Simulation summary

formula  symmetry  system  lab value  functional  theoretical band gap [eV]
MnSnAl  P42/mmc, #131  on the lattice of MnGaAl  -  HSE  0.00
tetragonal barium tungstate  -  at 3 GPa  -  r²SCAN  5.24
Mg2ZnO3  Immm, #71  -  -  M06-HF  10.65
SZO (SrZrO3)  R-3c, #167  -  -  HSE  5.28
open-framework silicon (Si24)  -  +1% biaxial strain in the (010) plane, other dimensions held  unstrained Si (Si24, Cmcm): band gap = 1.35 eV (quasi-direct)  DD-r2SCANH  1.09
Hf4ZnInN2  P-6m2, #187  -  -  HSE  0.00
Bi2Se2BrCl  Pm, #6  -  -  r2SCAN+D3(BJ)  1.46
KVOBr3Cl  P1, #1  +1.5% biaxial strain in the (001) plane, other dimensions held  -  HSE  2.02
MgZn2N2  P-3m1, #164  +1% biaxial strain in the (0001) plane  -  sX-LDA  1.23
CuRh2Pt  I4/mmm, #139  -  -  LDA  0.00
Ag3TlTiS4  P-43m, #215  -  -  GW (G0W0 from r2SCAN)  2.70
ZnCd3At8  P-3m1  -  -  HISS+SOC  1.49